## monoclinic ZnBe$_2$Se$_3$(010) (Cc, No. 9)
RPBE results
energy of hydrogen adsorption with the revised Perdew–Burke–Ernzerhof (RPBE) functional: 1.76 eV

## cubic ordered RbTe$_{0.5}$Se$_{1.5}$ (P2$_1$3, No. 198)
r²SCAN+rVV10 results
total magnetic moment per atom: 0.00 μ_B/atom

## RhPtGe2 (P21/m)
r2SCAN results
total magnetic moment per atom: 0.00 μ_B/atom

## Cm3O (P-3m1)
r2SCAN results
largest atomic magnetic moment: 7.35 Bohr magnetons
magnetic polarization J: 0.00 T
magnitude of the spin polarisation P at the Fermi energy: 0.00 %
energy of the lowest non-ferromagnetic order relative to the ferromagnetic state: -28.1 meV per magnetic atom

## monoclinic sodium nitrate(001) (P2$_1$/m, No. 11)
r²SCAN+rVV10 results
remark: perhaps lowered by a distortion
γ$_{surf}$: 0.25 J m-2

## orthorhombic Co$_3$Sn$_2$ (Pnma, No. 62)
r2SCAN results
remark: the magnetic order is undecided
total magnetic moment per atom: 0.84 μ_B/atom

## CuInW2O8 (C2/c), (010) surface, slab: large
the study of adsorption in HSE06 (starting from r²SCAN's structures) results
CO adsorption energy (HSE06): -0.75 eV

## triclinic MgMo$_3$Te$_4$ (P$\bar{1}$, No. 2)
r2SCAN results
calculated bandgap energy: 0.92 eV

## Lu4Ni3Si3I (P-6m2)
r2SCAN results
volume per atom: 19.2 Å³ per atom

## orthorhombic Fe$_3$CoB$_4$ (Pmm2, No. 25)
r2SCAN results
formation energy: -0.26 eV atom⁻¹

## monoclinic CuMg$_{30}$BSe$_{32}$ (Cm, No. 8)
HSEsol results
volume per atom: 25.3 Å³ per atom

## Ta2O5 (I-4m2)
r2SCAN results
bulk elastic modulus: 200 GPa

## LiScTe2 (Fd-3m)
r2SCAN results
total magnetic moment per atom: 0.00 μ_B/atom

## tetragonal HfTe (P4/nmm, No. 129)
r²SCAN+rVV10 results
mass density: 10.27 g/cm^3
E$_{coh}$: 5.40 eV atom⁻¹
density of states at the Fermi energy: 0.555 per eV per atom

## orthorhombic SiOSe (Pnma, No. 62)
an optimally tuned hybrid with spin-orbit coupling results
calculated bandgap energy: 5.29 eV

## monoclinic Li$_8$TlPb$_2$BiO$_{12}$ (C2, No. 5)
r2SCAN results
G: 32 GPa
modulus of elasticity: 84 GPa

## orthorhombic Ti$_2$TaSiB$_2$ (Cmcm, No. 63)
r2SCAN results
calculated bandgap energy: 0.00 eV

## trigonal SbAs$_2$I$_9$ (P3, No. 143)
r²SCAN+rVV10 results
formation energy: -0.24 eV atom⁻¹

## rhombohedral YTa$_3$C$_4$(01$\bar{1}$5) (R$\bar{3}$m, No. 166)
PBEsol results
work function: 2.87 eV

## Fe2Sb (P4/nmm)
r2SCAN results
G: 46 GPa
modulus of elasticity: 118 GPa

## monoclinic Ba$_2$Zr$_2$TiO$_8$ (Cm, No. 8)
r2SCAN results
volume per atom: 14.0 Å³ per atom

## orthorhombic KSi$_3$As$_3$ (Pbam, No. 55)
r2SCAN results
bulk elastic modulus: 30 GPa

## tetragonal LiTlAgInSe$_4$ (I$\bar{4}$, No. 82)
r²SCAN+rVV10 results
mass density: 5.72 g/cm^3
decomposition energy (negative if stable): 21 meV atom⁻¹
E$_{coh}$: 3.19 eV atom⁻¹

## monoclinic ordered CsRbBa$_{0.5}$Sr$_{0.5}$ThO$_4$ (P2, No. 3)
r2SCAN results
mass density: 6.22 g/cm^3
decomposition energy (negative if stable): -13 meV atom⁻¹
E$_{coh}$: 5.36 eV atom⁻¹